HfO2(-111) (monoclinic phase, bare surface), top Hf atom (originally bonded to 6 O) carrying 4 tfac (the surface has 4 H on its O atoms; tfac = trifluoroacetylacetonate), 1.31 nm² cell by r2SCAN+rVV10 (remark: a state may be metastable; crowded by its periodic images) => Bader charge of the Hf atom 2.76 e, total Bader charge of the ligands -3.02 e, outward displacement of the Hf atom 2.29 Å, length of the Hf atom's shortest bond to the surface 1.97 Å, number of the Hf atom's remaining bonds to the surface 2
amorphous Ga-Zn-O with Ga:Zn = 2:1, O atom (bonded to 2 Ga and 1 Zn; 2.76 Å from the defect) (the lower in shift of 2 such) at an O vacancy (charge 0; the missing O was bonded to 2 Ga and 2 Zn; nearest metals Ga at 1.4 Å, Ga at 1.6 Å, Zn at 2.1 Å, Zn at 2.6 Å and Ga at 3.4 Å) by r2SCAN (remark: not checked against measurements; a learned potential made the glass; with the core hole its sign may differ) => initial-state O 1s binding-energy shift (relative to its element's mean in the defect-free film) -0.58 eV, initial-state O 1s binding-energy shift (relative to the same atom without the defect) -0.01 eV
gaseous MgH(NHMe)⁻, doublet, anion of: hydrido(methylamido)magnesium by ωB97X-D3(BJ) => Hirshfeld charge on the Mg atom -0.16 e, Hirshfeld charge on the lone H on the central Mg -0.32 e, Hirshfeld charge on the methylamido ligand -0.52 e, Hirshfeld spin population on the Mg atom 0.88, Hirshfeld spin population on the lone H on the central Mg 0.06, Hirshfeld spin population on the methylamido ligand 0.07
3C-carborundum [F-43m], defect pair of a B-on-C substitution and a P-on-Si substitution (B_C–P_Si), in its lowest form at each charge by r2SCAN (remark: one charge would lose its carrier to a band; not checked against measurements) => transition level above valence band (+1/0) -0.04 eV, pressure coefficient of the transition level's height above the valence band (+1/0) 1 meV/GPa, pressure coefficient of the transition level's depth below the conduction band (+1/0) -3 meV/GPa